DFT results

Crystal & Space group & System & Theory & Bulk modulus K [GPa] \\
\hline
SnGeS3Se & P3m1 & superlattice period 1 + 1 & PET-MAD-S 1.6+D3(BJ) (machine-learned potential) & 37 \\
Mg3AsP & Cmme & superlattice period 1 + 1 & DFT (PBEsol) & 55 \\
ZrHfCN & P4/mmm & - & DFT (PBEsol) & 261 \\
Ba2TaSnO6 & Fm-3m & superlattice period 1 + 1 & MACE-MPA-0 (machine-learned potential) & 91 \\